Simulation summary

With r2SCAN+rVV10, we obtain for gibbsite Al(OH)<sub>3</sub> an O–H nearest-neighbor distance of 0.96 Å and an Al–O nearest-neighbor distance of 1.85 Å.

Calculations on Sr<sub>2</sub>Mg<sub>15</sub>Al<sub>2</sub> [R-3m] with DFT-r2SCAN yield a shortest Al–Al distance of 2.77 Å, a shortest Mg–Mg distance of 2.98 Å and a Sr–Al nearest-neighbor distance of 3.64 Å.

Calculations on CsSm2Ag3Te5 [Cmcm] with r2SCAN+rVV10 yield an Ag–Te nearest-neighbor distance of 2.77 Å, a Sm–Te nearest-neighbor distance of 3.10 Å and a Cs–Te nearest-neighbor distance of 3.78 Å.

With DFT-r2SCAN, we obtain for Li<sub>2</sub>PdSb [F-43m] a shortest Li–Li distance of 2.75 Å, a Li–Pd nearest-neighbor distance of 2.75 Å and a Li–Sb nearest-neighbor distance of 2.75 Å.